{"compound": "tetragonal Sn₄InPd₃La₂", "space_group": "#115", "method": "r²SCAN", "reflectance (450 nm) [%]": 49, "reflectance (550 nm) [%]": 52, "reflectance (633 nm) [%]": 54, "reflectance (650 nm) [%]": 54}
{"compound": "Lu5Sn3O", "space_group": "P63/mcm", "method": "r²SCAN", "reflectance (450 nm) [%]": 47, "reflectance (550 nm) [%]": 46, "reflectance (633 nm) [%]": 44, "reflectance (650 nm) [%]": 43}